First-principles data

* cubic Sc$_{2}$O$_{3}$ [Ia$\bar{3}$], complex formed by an oxygen vacancy and a hydrogen interstitial, charge +1, C1 symmetry: HSE06 at r2SCAN's lattice (remark: the H fills the vacancy) mean separation of the defect's hydrogen atom from 4 neighbouring scandium atoms 2.226 Å